First-principles data

[HSE06 on r2SCAN geometries] non-crystalline InGaZnO4 formed by cooling at 3 kelvin per picosecond, Zn atom (bonded to 4 O; 2.89 Å from the defect) at an O vacancy holding one H (charge -1; as H on metal; the missing O was bonded to 3 In; nearest metals In at 1.9 Å, In at 1.9 Å, In at 2.0 Å, Zn at 2.9 Å and Ga at 3.5 Å) (remark: such values missed their lab check; a learned potential made the glass; metals trap two of the electrons, and in HSE06 such forms are almost never as stable as charge +1; includes a lasting rearrangement of the glass): ⁶⁷Zn quadrupole coupling constant (C_Q) = 19.4 MHz
[DFT-r2SCAN] In-Ga-Zn oxide (amorphous, 2:1:1 metal atomic ratio), Zn atom (neighbours O at 1.91, 1.93 and 1.99 Å; H at 1.66 Å; nearest metal Zn at 2.74 Å; 1.66 Å from the defect) at an O vacancy holding one H (charge -1; as H on metal; the missing O was bonded to 2 In and 2 Zn; nearest metals Zn at 1.5 Å, Zn at 2.1 Å, In at 2.5 Å, In at 2.5 Å and In at 2.9 Å) (remark: such values missed their lab check; a learned potential made the glass; it may ionize in a larger cell; metals trap two of the electrons, and in HSE06 such forms are almost never as stable as charge +1; includes a lasting rearrangement of the glass; the sign means little, as η is near 1): ⁶⁷Zn quadrupole coupling constant (C_Q) = -6.4 MHz, asymmetry parameter of the nuclear quadrupole interaction = 0.96
[DFT-r2SCAN] amorphous In-Zn mixed oxide with a molar In-to-Zn ratio of 1:5, Zn atom (with a share of the trapped electrons; neighbours O at 1.98, 1.99 and 2.00 Å; nearest metal In at 2.60 Å; 2.25 Å from the defect) at interstitial H (charge -1; as a hydroxyl; nearest metals Zn at 2.3 Å, Zn at 2.3 Å, Zn at 2.6 Å, Zn at 2.7 Å and Zn at 2.9 Å) (remark: such values missed their lab check; a learned potential made the glass; it may ionize in a larger cell; metals trap two of the electrons, and in HSE06 such forms are almost never as stable as charge +1): ⁶⁷Zn quadrupole coupling constant (C_Q) = -7.5 MHz, asymmetry parameter of the nuclear quadrupole interaction = 0.85
[HSE06 on r2SCAN geometries] amorphous Ga-Zn mixed oxide with a molar Ga-to-Zn ratio of 2:1, Zn atom (bonded to 4 O; to 3 O without the defect; 3.26 Å from the defect) at an O vacancy (charge 0; the missing O was bonded to 1 Ga and 2 Zn; nearest metals Zn at 1.3 Å, Ga at 1.8 Å, Zn at 2.8 Å, Ga at 3.0 Å and Zn at 3.1 Å) (remark: such values missed their lab check; a learned potential made the glass; includes a lasting rearrangement of the glass): ⁶⁷Zn quadrupole coupling constant (C_Q) = 18.9 MHz
[DFT-r2SCAN] amorphous In-Zn mixed oxide with a molar In-to-Zn ratio of 1:3, Zn atom (bonded to 4 O at 1.97 to 2.00 Å) (the higher in coupling of 2 such), defect-free, quenched sample 1 (remark: such values missed their lab check; a learned potential made the glass): ⁶⁷Zn quadrupole coupling constant (C_Q) = 13.1 MHz, asymmetry parameter of the nuclear quadrupole interaction = 0.54
[DFT-r2SCAN] In-Ga-Zn oxide (amorphous, 1:3:6 metal atomic ratio), Zn atom (bonded to 4 O; 3.53 Å from the defect) at interstitial H (charge -1; as a hydroxyl; nearest metals Zn at 2.5 Å, Zn at 2.6 Å, In at 2.7 Å, Ga at 3.0 Å and Zn at 3.0 Å) (remark: such values missed their lab check; a learned potential made the glass; it may ionize in a larger cell; metals trap two of the electrons, and in HSE06 such forms are almost never as stable as charge +1; includes a lasting rearrangement of the glass): ⁶⁷Zn quadrupole coupling constant (C_Q) = 32.9 MHz, asymmetry parameter of the nuclear quadrupole interaction = 0.31
[LAK on r2SCAN geometries] amorphous In-Ga-Zn oxide (In:Ga:Zn = 2:2:1), Zn atom (bonded to 4 O; 3.56 Å from the defect) at interstitial H (charge +1; as a hydroxyl; nearest metals Ga at 2.4 Å, In at 2.6 Å, In at 2.7 Å, In at 3.0 Å and Ga at 3.3 Å) (remark: such values missed their lab check; a learned potential made the glass; includes a lasting rearrangement of the glass; the sign means little, as η is near 1): ⁶⁷Zn quadrupole coupling constant (C_Q) = -18.7 MHz
[DFT-r2SCAN] In-Ga-Zn oxide (amorphous, 4:2:3 metal atomic ratio), Zn atom (bonded to 4 O at 1.91 to 2.17 Å), defect-free, quenched sample 1 (remark: such values missed their lab check; a learned potential made the glass): ⁶⁷Zn quadrupole coupling constant (C_Q) = -20.6 MHz, asymmetry parameter of the nuclear quadrupole interaction = 0.86